DFT results

Crystal	Symmetry	Method	Remark	CBM effective mass [m_e]
Na2SrPbI6	R3	r2SCAN	-	1.35
Li2RaSiSe4	I-42m	HISS	-	0.39
K4H2ClBr	P2/m	r2SCAN+D4	-	0.49
InAl3AsSb3	R3m	TASK	-	0.14
LiGaSbH	P3m1	vdW-DF2	doubtful	0.26
KScTe2	P63/mmc	BEEF-vdW	-	0.75
MgCd2ZnS4	Pm	PBEsol	-	0.17
RbNa4CuO2Se	P4/mmm	r2SCAN+D3(BJ)	-	0.69
Ca2VO3	C2/m	r2SCAN	-	1.06
Ag2SiS3	Cc	HISS	-	0.25
NaScH4	Cmcm	r2SCAN	-	1.17
BaHgS2	R-3m	PBEsol	-	0.41
Zn2GeSiN4	Pm	SG4	-	0.20
RbIrTe2	P63/mmc	vdW-DF3-opt2	-	0.23
La2CuBiS5	Ima2	HISS	doubtful	0.60
Ga2AlPAs2	I-4m2	r2SCAN	doubtful	0.33
B2Al4P5As	P3m1	r2SCAN	doubtful	0.21
NaLuP2O6	R3	WC	-	0.77
Cs2PdF3Cl	Amm2	r2SCAN+D3(BJ)-ATM	doubtful	2.38
Ba5SSe4	Immm	PBEsol	doubtful	0.41
NaLaRuH6	F-43m	LAK	-	0.80
AlAg2InO4	P-3m1	PBEsol	-	0.37
ScAt3	Cmcm	r2SCAN+D3(BJ)	-	0.77
Li2PdF3Cl	Amm2	HSE06	doubtful	0.89